1. 4H-silicon carbide, Bi dopant on a Si site (Bi$_{Si}$), 4H polytype, hexagonal (h) Si site, charge +1, no free-carrier scattering, 1e20 defects/cm³: r²SCAN + T-matrix and Boltzmann transport (remark: this method missed its lab check on dopants that give free carriers; the defect's scattering is probably a little low) 300 K lattice thermal conductivity k$_{⊥c}$ 140 W m⁻¹ K⁻¹, lattice contribution to the thermal conductivity in the c direction at 300 K 123 W m⁻¹ K⁻¹
2. cubic BAs in F-43m, interstitial F, charge +1, no free-carrier scattering: r²SCAN + T-matrix and Boltzmann transport (remark: this method missed its lab check on dopants that give free carriers; rough, as an atom is too loosely held to be harmonic; its structure depends on the supercell's size) κ$_{ph}$ (T = 300 K, n$_{def}$ = 1 × 10¹⁷ cm⁻³) 1430 W m⁻¹ K⁻¹, κ$_{L}$ at 300 K with 1 × 10¹⁸ defects/cm³ 1250 W m⁻¹ K⁻¹, lattice thermal conductivity at 300 K for a defect concentration of 1 × 10¹⁹ cm⁻³ 630 W m⁻¹ K⁻¹, phonon thermal conductivity at 300 K and a defect density of 1 × 10²⁰ cm⁻³ 170 W m⁻¹ K⁻¹, κ$_{L}$ at 300 K with 1 × 10²¹ defects/cm³ 56.8 W m⁻¹ K⁻¹
3. zinc-blende aluminum arsenide, As vacancy, charge +3, no free-carrier scattering: PBEsol (partly with r²SCAN force constants) + T-matrix and Boltzmann transport (remark: the same calculation in r2SCAN missed its lab check on dopants that give free carriers; the defect's scattering is probably a little low; a lower structure may have been missed; this charge state may not be the stable one) κ$_{ph}$ (T = 300 K, n$_{def}$ = 1 × 10¹⁷ cm⁻³) 70.1 W m⁻¹ K⁻¹, κ$_{L}$ at 300 K with 1 × 10¹⁸ defects/cm³ 66.7 W m⁻¹ K⁻¹, lattice thermal conductivity at 300 K for a defect concentration of 1 × 10¹⁹ cm⁻³ 47.4 W m⁻¹ K⁻¹, phonon thermal conductivity at 300 K and a defect density of 1 × 10²⁰ cm⁻³ 18.4 W m⁻¹ K⁻¹, κ$_{L}$ at 300 K with 1 × 10²¹ defects/cm³ 5.68 W m⁻¹ K⁻¹
4. zinc-blende GaAs in F-43m, B on Ga's site, neutral: PBEsol (partly with r²SCAN force constants) + T-matrix and Boltzmann transport (remark: the same calculation in r2SCAN missed its lab check) κ$_{ph}$ (T = 300 K, n$_{def}$ = 1 × 10¹⁷ cm⁻³) 35.9 W m⁻¹ K⁻¹, κ$_{L}$ at 300 K with 1 × 10¹⁸ defects/cm³ 35.8 W m⁻¹ K⁻¹, lattice thermal conductivity at 300 K for a defect concentration of 1 × 10¹⁹ cm⁻³ 34.4 W m⁻¹ K⁻¹, phonon thermal conductivity at 300 K and a defect density of 1 × 10²⁰ cm⁻³ 26.8 W m⁻¹ K⁻¹, κ$_{L}$ at 300 K with 1 × 10²¹ defects/cm³ 13.4 W m⁻¹ K⁻¹
5. diamond cubic silicon, Cl at an interstitial site (Cl$_{i}$), charge +1, no free-carrier scattering: HSE06 (partly with r²SCAN force constants) + T-matrix and Boltzmann transport (remark: the same calculation in r2SCAN missed its lab check on dopants that give free carriers; from a small supercell, whose images affect the defect strongly; rough, as an atom is too loosely held to be harmonic) κ$_{ph}$ (T = 300 K, n$_{def}$ = 1 × 10¹⁷ cm⁻³) 174 W m⁻¹ K⁻¹, κ$_{L}$ at 300 K with 1 × 10¹⁸ defects/cm³ 172 W m⁻¹ K⁻¹, lattice thermal conductivity at 300 K for a defect concentration of 1 × 10¹⁹ cm⁻³ 157 W m⁻¹ K⁻¹, phonon thermal conductivity at 300 K and a defect density of 1 × 10²⁰ cm⁻³ 102 W m⁻¹ K⁻¹, κ$_{L}$ at 300 K with 1 × 10²¹ defects/cm³ 42.6 W m⁻¹ K⁻¹
6. zinc-blende aluminum phosphide, B dopant on an Al site (B$_{Al}$), neutral: r²SCAN + T-matrix and Boltzmann transport (remark: this method missed its lab check) κ$_{ph}$ (T = 300 K, n$_{def}$ = 1 × 10¹⁷ cm⁻³) 106 W m⁻¹ K⁻¹, κ$_{L}$ at 300 K with 1 × 10¹⁸ defects/cm³ 105 W m⁻¹ K⁻¹, lattice thermal conductivity at 300 K for a defect concentration of 1 × 10¹⁹ cm⁻³ 98.4 W m⁻¹ K⁻¹, phonon thermal conductivity at 300 K and a defect density of 1 × 10²⁰ cm⁻³ 70.2 W m⁻¹ K⁻¹, κ$_{L}$ at 300 K with 1 × 10²¹ defects/cm³ 33.7 W m⁻¹ K⁻¹
7. bixbyite indium(III) oxide, Co dopant on an In site (Co$_{In}$), S6-symmetric In site, neutral: HSE06 (partly with r²SCAN force constants) + T-matrix and Boltzmann transport (remark: the same calculation in r2SCAN missed its lab check) κ$_{ph}$ (T = 300 K, n$_{def}$ = 1 × 10¹⁷ cm⁻³) 12.8 W m⁻¹ K⁻¹, κ$_{L}$ at 300 K with 1 × 10¹⁸ defects/cm³ 12.7 W m⁻¹ K⁻¹, lattice thermal conductivity at 300 K for a defect concentration of 1 × 10¹⁹ cm⁻³ 12.7 W m⁻¹ K⁻¹, phonon thermal conductivity at 300 K and a defect density of 1 × 10²⁰ cm⁻³ 12.2 W m⁻¹ K⁻¹, κ$_{L}$ at 300 K with 1 × 10²¹ defects/cm³ 9.64 W m⁻¹ K⁻¹
8. wurtzite gallium nitride, Ni dopant on a Ga site (Ni$_{Ga}$), neutral, 3 unpaired electrons, averaged over directions: r²SCAN + T-matrix and Boltzmann transport (remark: this method missed its lab check; leaves out scattering by the defect's spin or reorientation) κ$_{ph}$ (T = 300 K, n$_{def}$ = 1 × 10¹⁷ cm⁻³) 240 W m⁻¹ K⁻¹, κ$_{L}$ at 300 K with 1 × 10¹⁸ defects/cm³ 240 W m⁻¹ K⁻¹, lattice thermal conductivity at 300 K for a defect concentration of 1 × 10¹⁹ cm⁻³ 238 W m⁻¹ K⁻¹, phonon thermal conductivity at 300 K and a defect density of 1 × 10²⁰ cm⁻³ 219 W m⁻¹ K⁻¹, κ$_{L}$ at 300 K with 1 × 10²¹ defects/cm³ 143 W m⁻¹ K⁻¹
9. corundum (aluminum oxide), N dopant on an O site (N$_{O}$), neutral, 1 unpaired electron, 1e20 defects/cm³: r²SCAN + T-matrix and Boltzmann transport (remark: this method missed its lab check; leaves out scattering by the defect's spin or reorientation) 300 K lattice thermal conductivity k$_{⊥c}$ 37.9 W m⁻¹ K⁻¹, lattice contribution to the thermal conductivity in the c direction at 300 K 39.5 W m⁻¹ K⁻¹
10. carbon in Fd-3m, no. 227, Mg at an interstitial site (Mg$_{i}$), neutral: r²SCAN + T-matrix and Boltzmann transport (remark: this method missed its lab check; rough, as it's largely extrapolated to long waves) κ$_{L}$ at 300 K with 1 × 10²¹ defects/cm³ 165 W m⁻¹ K⁻¹
11. wurtzite beryllium oxide, Cr dopant on a Be site (Cr$_{Be}$), charge -1, 5 unpaired electrons, no free-carrier scattering, 1e20 defects/cm³: r²SCAN + T-matrix and Boltzmann transport (remark: this method missed its lab check on dopants that give free carriers; the defect's scattering is probably a little low; leaves out scattering by the defect's spin or reorientation) 300 K lattice thermal conductivity k$_{⊥c}$ 145 W m⁻¹ K⁻¹, lattice contribution to the thermal conductivity in the c direction at 300 K 151 W m⁻¹ K⁻¹
12. zinc-blende InP in F-43m, interstitial O, neutral, 1e20 defects/cm³: PBEsol (partly with r²SCAN force constants) + T-matrix and Boltzmann transport (remark: the same calculation in r2SCAN missed its lab check; rough, as an atom is too loosely held to be harmonic) k$_{L}$ (T = 300 K, boundary scattering length 20 nm) 3.61 W m⁻¹ K⁻¹, k$_{L}$ (T = 300 K, boundary scattering length 100 nm) 7.50 W m⁻¹ K⁻¹, k$_{L}$ (T = 300 K, boundary scattering length 1000 nm) 13.0 W m⁻¹ K⁻¹